{"formula": "V_O–F complex near the m-HfO₂(001)/a-SiO₂ interface", "case": "0.5 Å from interface 2, on the monoclinic HfO₂ side", "xc": "HISS", "remark": "one site in one model; includes a wider rearrangement of the stack; the same calculation in HSE06 missed its lab check", "E_t − E_V (+1/-1, m-HfO₂) [eV]": 4.61, "E_t − E_V (-1/-2, m-HfO₂) [eV]": 6.02}